bixbyite indium(III) oxide (Ia-3), N in an interstitial position, charge +2, spin 1/2, about C1 symmetry, nucleus: In with 6 O at 2.10 to 2.27 Å, 2.85 Å from the atom with the most spin | r2SCAN on HSE06 geometries | quadrupole coupling eQVzz/h of ¹¹⁵In 206 MHz | net spin on the atom (in its Voronoi cell) 0.005 electrons